Calculated properties

1. (101)-oriented alpha-cristobalite SiO$_2$ with 4.9 Q3 Si-OH surface sites per nm², band of the Hf-O stretch of O bonded to Hf and Zn (mixed with the Zn-O stretch of O bonded to Hf and Zn; Si-O stretch of OH bonded to Si; one mode per cell) at the reacting site after the step Zn-O-H* + HfCl4 → Zn-O-HfCl3* + HCl (earlier: ZnMe2 binds at O-H and loses Me as CH4, then H2O replaces the grafted group's Me with OH, releasing CH4), cell area 1.6 nm²: rev-vdW-DF2 (remark: such values missed their lab check in r2SCAN+rVV10; the product may have lower forms) vibrational frequency in the harmonic approximation 914 cm⁻¹